Task: estimate the SCAN+rVV10 result for arsenic incorporated on the selenium sublattice (next to 4 Zn) in MgZn₂SSe₂ in Imm2, #44 (site fraction 1/10) (remark: doubtful: it includes the strain energy of another functional's geometry).
Answer: substitutional energy 2.36 eV

Task: estimate the GGA-PBEsol result for AuGaTe₃ in P-1, #2.
Answer: heat of formation -0.10 eV per atom

Task: estimate the GGA-PBEsol result for Ga substituting for Fe in tetragonal Fe2B in I4/mcm (1 in 16).
Answer: electronic DOS in a window of about ±0.4 eV centered on the Fermi energy 0.865 states/eV per atom, electron spin polarization in an energy window around EF -9.68 %, net magnetic moment of the simulation cell (spin only) 23.22 Bohr magnetons and highest spin magnetic moment among all atomic sites 1.725 Bohr magnetons

Q: What does r²SCAN give for Mg₃Y₃Pt₂Al in P31m, #157?
A: The length of lattice vector a is 7.609 Å and the c-axis length is 3.952 Å.

Q: What does PBEsol+U give for a (010)-oriented Cr₂O₃ surface in Immm, #71 (film 5.8 angstroms in thickness) (remark: not the ground state)?
A: The net spin moment is 1.20 μ_B/atom.

Q: What does HSE03 give for a (110)-oriented Sc₄PdAg₃ surface in P4/mmm, #123 (film 9.4 angstroms in thickness) (remark: doubtful: it includes the strain energy of another functional's geometry)?
A: The surface energy σ is 1.19 J/m².

Q: What does GGA-PBEsol give for a neutral Rh-on-Mo antisite in MoRh2 in Cmcm (36-atom cell, Rh-rich)?
A: The formation enthalpy is -0.43 eV.

Task: estimate the r²SCAN result for Sb substituting for Si in Mn2CoSi in Pmmm (1 in 8) (remark: doubtful).
Answer: electronic DOS in a window of about ±0.4 eV centered on the Fermi energy 0.445 states/eV per atom, electron spin polarization in an energy window around EF 88.49 %, net magnetic moment of the simulation cell (spin only) 25 Bohr magnetons and highest spin magnetic moment among all atomic sites 3.384 Bohr magnetons

Task: estimate the r²SCAN result for the (11-20) surface of AuIn4Sb in R-3m (9.2 Å film).
Answer: work function φ 4.17 eV

Q: What does GGA-PBEsol give for a (100)-oriented ScAlGe surface in P4/nmm, #129 (film 7.7 angstroms in thickness)?
A: The surface energy σ is 1.31 J/m².

Q: What does r²SCAN give for a neutral Pb vacancy in Zr5Pb3O in P63/mcm (36-atom cell, from the pure elements)?
A: The formation enthalpy is 2.71 eV.

Task: estimate the rVV10 result for Sb₂S₂Te in R3m, #160.
Answer: calculated largest spacing between adjacent energy levels near the Fermi level 0.612 eV and calculated energy gap between occupied and unoccupied states 0.612 eV

Task: estimate the HSE06 result for nickel incorporated on the copper sublattice in BaCu₂O₂ in I4₁/amd, #141 (site fraction 1/12).
Answer: calculated largest spacing between adjacent energy levels near the Fermi level 2.436 eV, calculated energy gap between occupied and unoccupied states 2.436 eV, net magnetic moment of the simulation cell (spin only) 1 Bohr magnetons and highest spin magnetic moment among all atomic sites 0.985 Bohr magnetons

Q: What does r2SCAN+D3(BJ) give for HfZrTaTe₄Se₂ in Cm, #8?
A: The average volume per atom is 27.8 Å3/atom.

Q: What does r2SCAN+D3(BJ) give for mercury incorporated on the zinc sublattice in Cs₃ZnH₅ in I4/mcm, #140 (site fraction 1/4)?
A: The substitutional energy is 0.88 eV.

Task: estimate the vdW-DF3-opt1 result for a (11-20) slab of BaAgSi (about 11 Å thick, orientation given in the ordered crystal's axes, with zinc in place of the outermost silver).
Answer: work function φ 3.27 eV